Computed values

Compound; Symmetry; Theory; Theoretical band-gap energy [eV]
Na₂AlF₆; P2₁/c, No. 14; HSE06; 0.85